Simulation summary

compound & space group & system & functional & remark & theoretical bandgap energy [eV] \\
\hline
Ir$_{2}$Pt$_{2}$Rh$_{3}$ & C2/m, No. 12 & - & HSE06 & - & 0.00 \\
RhPdAs & P4/nmm & - & vdW-DF-cx & - & 0.00 \\
C$_{4}$H$_{9}$N & P2$_{1}$/c, No. 14 & +6.75% shear deformation between [100] and [010] & r2SCAN+D3(BJ) & doubtful: the cell may not be fully relaxed & 4.62 \\
NbPdS$_{6}$Ta & Cm, No. 8 & - & HSE06 & doubtful & 0.27 \\
AlMn & P4/mmm, No. 123 & -1.5% strain applied along the [110] axis & PBEsol+DMFT & - & 0.00 \\
C$_{6}$H$_{14}$N$_{8}$NiO$_{2}$ & P2$_{1}$/c, No. 14 & external pressure of 8 GPa & r2SCANh & - & 2.29 \\
O$_{7}$Sb$_{2}$Zn$_{2}$ & C2/m, No. 12 & uniaxially strained by +2.4% along [001], zero transverse strain & r2SCAN50 & - & 6.71 \\
GaGePt$_{6}$ & I-42m, No. 121 & -1.6% biaxial strain parallel to (001) & HSE06 & - & 0.00 \\
BGa$_{2}$InP$_{4}$ & Amm2, No. 38 & - & HSE06 & - & 1.11 \\
Si$_{2}$Ta$_{2}$V & P4/mbm, No. 127 & - & r2SCAN-L & - & 0.00 \\
As$_{2}$CsMg$_{3}$PZn & Pmm2, No. 25 & -1% biaxial strain parallel to (010) & GAM & - & 1.11 \\
F$_{6}$InPd & P2/c, No. 13 & - & r2SCAN & - & 0.00 \\
ZrPt5Co2 & I4/mmm & spins alternating (100) planes & HSE06 & - & 0.00 \\
RbCuMnTe2 & I-4m2 & -1.2% uniaxial strain along [001] & PBEsol+DMFT & - & 1.75 \\
AlSe2 & Pa-3 & - & r2SCAN+rVV10 & - & 0.00 \\
C14H14N4O4 & P-1 & at 1 GPa & HSE06+D3 & - & 3.12 \\